Calculated properties

Calculations on Ce₂Hf₂O₇ (#227) with HSE yield a theoretical energy gap of 3.8 eV.

With HSE, we obtain for Pr₂Ge₂O₇ (#1) (remark: 4f levels left out) a theoretical energy gap of 5.5 eV.

With HSE, we obtain for NiCoTe₂ (#115) a theoretical energy gap of 0.0 eV.

Calculations on MgPdIr₂O₆ (#65) with HSE yield a theoretical energy gap of 0.0 eV.

Calculations on Li2CuMgF6 (P1) with HSE yield a theoretical energy gap of 4.9 eV.

With HSE, we obtain for RbPdNp₂S₄ (#63) a theoretical energy gap of 0.0 eV.

With HSE, we obtain for CsBaNbO₄ (#11) a theoretical energy gap of 5.9 eV.

Calculations on CuTaS₂ (#194) with HSE yield a theoretical energy gap of 0.3 eV.

Calculations on Bi₂MnFeO₆ (#1) with r2SCAN+U yield a theoretical energy gap of 1.5 eV.

With r²SCAN, we obtain for CaTiF6 (R-3) a theoretical energy gap of 5.5 eV.

Calculations on Fr₂LiTlF₆ (#225) with HSE yield a theoretical energy gap of 5.2 eV.

With HSE, we obtain for LiNiPaSe3 (P21/m) a theoretical energy gap of 0.8 eV.

With HSE, we obtain for AgReO₄ (#31) a theoretical energy gap of 3.9 eV.

Calculations on NaZnRhF₆ (#163) with HSE yield a theoretical energy gap of 4.7 eV.

Calculations on CsPuSnSe3 (P21/m) with HSE yield a theoretical energy gap of 1.4 eV.

With HSE, we obtain for BaAg₆Si₂ (#123) a theoretical energy gap of 0.0 eV.

With HSE, we obtain for TaVCSe₂ (#156) a theoretical energy gap of 0.0 eV.

Calculations on ordered Hf₀.₇₅Zr₀.₂₅O₂ (#1) with HSE yield a theoretical energy gap of 5.8 eV.

With r²SCAN, we obtain for ScPt₉Ga₂ (#123) a theoretical energy gap of 0.0 eV.

With HSE, we obtain for C₁₄H₂₄Cu₂O₁₈ (#2) a theoretical energy gap of 3.5 eV.

Calculations on ordered Rb₁.₅Na₀.₅CuP (#6) with HSE yield a theoretical energy gap of 1.6 eV.

With HSE, we obtain for Li6Sb2S7 (C2/m) a theoretical energy gap of 0.0 eV.

Calculations on K₃Li₂PtF₉ (#164) with HSE yield a theoretical energy gap of 4.8 eV.

Calculations on PbLaO (#129) with HSE yield a theoretical energy gap of 0.0 eV.